Computed values

Crystal; Symmetry; Case; Functional; Remark; Result
W5Si3; I4/mcm, no. 140; W5Si3-type phase, stretched in the [110] direction under uniaxial stress conditions; r2SCAN; past the first instability in r2SCAN; smallest Christoffel matrix eigenvalue ρv² over all directions at 12.5% tensile strain -1558.8 GPa
CdTe; F-43m, no. 216; (110) biaxial tension, equal in-plane strains, zero out-of-plane normal stress; r2SCAN; -; "smallest elastic wave modulus when biaxially strained by 8% 4.5 GPa; smallest elastic wave modulus when biaxially strained by 10% 3.8 GPa"
CeO2; Fm-3m, no. 225; fluorite lattice, pulled along [100], free to deform laterally and in shear; r2SCAN; run without spin, though a magnetic state lies lower at the highest stress; smallest Christoffel matrix eigenvalue ρv² over all directions at 5% tensile strain 32.1 GPa
CuI; F-43m, no. 216; tensile loading in the [111] direction, uniaxial stress state; r2SCAN; -; smallest Christoffel matrix eigenvalue ρv² over all directions at 13.8% tensile strain 5.6 GPa
NiSi; Pnma, no. 62; MnP structure with b < a < c, strained uniaxially along the (010) normal, no lateral cell relaxation; r2SCAN; past the first instability in r2SCAN; "smallest Christoffel matrix eigenvalue ρv² over all directions at 15% tensile strain 26.5 GPa; smallest Christoffel matrix eigenvalue ρv² over all directions at 18% tensile strain 27.5 GPa; smallest Christoffel matrix eigenvalue ρv² over all directions at 30% tensile strain -100.9 GPa"
SiC; F-43m, no. 216; (111) biaxial tension, equal in-plane strains, zero out-of-plane normal stress; r2SCAN; -; smallest elastic wave modulus when biaxially strained by 16% 60.7 GPa
NbSi2; P6222, no. 180; C40, tension ∥ [0001], all other σij = 0; r2SCAN; past the first instability in r2SCAN; smallest Christoffel matrix eigenvalue ρv² over all directions at 17.5% tensile strain 35.1 GPa
TaLiO3; R3c, no. 161; LiNbO3-type, equibiaxial tensile strain in the (0001) plane, relaxed along the plane normal; r2SCAN; past the first instability in r2SCAN; smallest elastic wave modulus when biaxially strained by 8% -151.3 GPa
Ge; P63/mmc; hexagonal-diamond structure, in tension along [0001], other stresses relaxed; r2SCAN; -; smallest Christoffel matrix eigenvalue ρv² over all directions at 15% tensile strain 14.2 GPa
MoSi2; P6222; C40 structure, in tension along [2-1-10], other stresses relaxed; r2SCAN; treated as a metal, though r2SCAN gives it a small gap; smallest Christoffel matrix eigenvalue ρv² over all directions at 15% tensile strain 28.1 GPa
AlTi; P4/mmm, no. 123; L1₀, uniaxial strain perpendicular to (110), in-plane lattice clamped; r2SCAN; -; "smallest Christoffel matrix eigenvalue ρv² over all directions at 6% tensile strain 35.1 GPa; smallest Christoffel matrix eigenvalue ρv² over all directions at 9% tensile strain 27.3 GPa"
Ni; Fm-3m, no. 225; under (111)[1-10] shear, all other stress components relaxed; PBEsol; -; effective elastic constant of the slowest sound wave at shear strain γ = 12.2% 10.3 GPa